Simulation summary

formula; symmetry; case; theory; N(E) within ~0.4 eV of E_F [states/eV per atom]
NbSi₄C₅; R3m; neutral Si_Nb defect, supercell of 40 atoms; r²SCAN; 0.149